r2SCAN meta-GGA gives N₂Sc₃ (C2/m, monoclinic) a mean atomic volume of 14.1 Å^3/atom. PET-OMat-S (machine-learned potential) gives half-Heusler FeSbTa a mean atomic volume of 17.6 Å^3/atom.